When the reaction MoOF4 → MoF4* + O* at a full inhibitor layer of aniline (bound by aniline → C6H6N* + ½ H2; 2.0 per nm²) on clean W(110) (1.48 nm² cell) is calculated with optB88-vdW//r2SCAN+rVV10 (remark: not checked against measurements), the transition-state level, with the zero of energy at the separated reactants is -3.88 eV, the increase in TS energy caused by the inhibitor, relative to the uninhibited surface, each at its best site is -0.25 eV and the energy change of reaction from isolated reactants to adsorbed products is -4.53 eV.

We ran optB88-vdW//r2SCAN+rVV10 on the reaction Ru(EtCp)2 → C14H17Ru* + H* (by C-H scission; Ru(EtCp)2 = bis(ethylcyclopentadienyl)ruthenium) at a full inhibitor layer of C6H6 (bound by C6H6 → C6H6*; 2.5 per nm²) on clean Ru(0001) (1.57 nm² cell) (remark: not checked against measurements; includes a rearrangement of the surface; the inhibitors move aside, over an unknown barrier) and found that its transition-state level, with the zero of energy at the separated reactants is 0.72 eV, its ΔE‡ (from the adsorbed state) is 1.68 eV, its increase in TS energy caused by the inhibitor, relative to the uninhibited surface, each at its best site is 2.40 eV and its energy change of reaction from isolated reactants to adsorbed products is 0.02 eV.

We ran HSE06-D3(BJ)//r2SCAN+rVV10 on the reaction O-H* + HfCl4 → O-HfCl3* + HCl at a full inhibitor layer of aniline (bound by aniline + OH* → C6H6N* + H2O; 4.2 per nm²) on a-HfO2 with a surface OH coverage of 6.7 per nm² (1.19 nm² cell) (remark: not checked against measurements; one patch of a glass that a learned potential made) and found that its transition-state level, with the zero of energy at the separated reactants is 0.52 eV, its ΔE‡ (from the adsorbed state) is 1.20 eV, its increase in TS energy caused by the inhibitor, relative to the uninhibited surface, each at its best site is 2.29 eV, its energy change of reaction from isolated reactants to adsorbed products is -0.81 eV and its net reaction energy with reactants and products at infinite separation is -0.52 eV.

We ran r2SCAN+rVV10 on the reaction O-H* + HfCl4 → O-HfCl3* + HCl at a full inhibitor layer of acetic acid (bound by AcOH + OH* → C2H3O2* + H2O; 3.4 per nm²), less one molecule per cell, on a-SiO2 with a surface OH coverage of 4.1 per nm² (1.45 nm² cell) (remark: not checked against measurements; one patch of a glass that a learned potential made; the slab has a lower form) and found that its transition-state level, with the zero of energy at the separated reactants is -0.50 eV, its ΔE‡ (from the adsorbed state) is 0.77 eV, its increase in TS energy caused by the inhibitor, relative to the uninhibited surface, each at its best site is 0.23 eV, its energy change of reaction from isolated reactants to adsorbed products is -0.75 eV and its net reaction energy with reactants and products at infinite separation is -0.47 eV.

When the reaction Hf(NMe2)4 → C8H23HfN4* + H* (by C-H scission; Hf(NMe2)4 = tetrakis(dimethylamido)hafnium) at a full inhibitor layer of 3-hexyne (bound by hexyne → C6H9* + ½ H2; 2.7 per nm²), less one molecule per cell, on bare Cu(111) (1.48 nm² cell) is calculated with optB88-vdW//r2SCAN+rVV10 (remark: not checked against measurements; an unconfirmed saddle; the inhibitors move aside, over an unknown barrier), the transition-state level, with the zero of energy at the separated reactants is 0.01 eV and the ΔE‡ (from the adsorbed state) is 1.08 eV.

When the reaction O-H* + MoO2Cl2 → O-MoO2Cl* + HCl at a full inhibitor layer of 1,3-diisopropylimidazol-2-ylidene (bound by IiPr → IiPr*; 0.9 per nm²) on a-Al2O3 with a surface OH coverage of 7.2 per nm² (1.11 nm² cell) is calculated with r2SCAN+rVV10 (remark: not checked against measurements; one patch of a glass that a learned potential made; the slab has a lower form), the transition-state level, with the zero of energy at the separated reactants is -1.02 eV, the ΔE‡ (from the adsorbed state) is 0.74 eV, the energy change of reaction from isolated reactants to adsorbed products is -1.73 eV and the net reaction energy with reactants and products at infinite separation is -1.01 eV.

When the reaction [C2H4S2]H* + MoO2Cl2 → [C2H4S2]MoO2Cl* + HCl at a full inhibitor layer of 1,2-ethanedithiol (bound by ethanedithiol + NH2* → C2H5S2* + NH3; 3.4 per nm²), less one molecule per cell, on amorphous Si3N4 with 4.3×10¹⁴ cm⁻² NH2 and 4.3×10¹⁴ cm⁻² NH (1.16 nm² cell) is calculated with rev-vdW-DF2//r2SCAN+rVV10 (remark: not checked against measurements; its edge-sharing tetrahedra may be unusually reactive; one patch of a glass that a learned potential made; the reference layer relaxed to a lower form; the slab has a lower form), the transition-state level, with the zero of energy at the separated reactants is 0.19 eV, the ΔE‡ (from the adsorbed state) is 0.87 eV, the energy change of reaction from isolated reactants to adsorbed products is -0.09 eV and the net reaction energy with reactants and products at infinite separation is 0.05 eV.